Calculated properties

compound & space group & system & theory & average distance between the defect Si atom and 3 neighboring Si atoms [Å] \\
\hline
4H-SiC & P63mc & Si on C's site next to Si on C's site, 4H polytype, charge +2, Cs symmetry & PBEsol at r2SCAN's lattice & 2.190 \\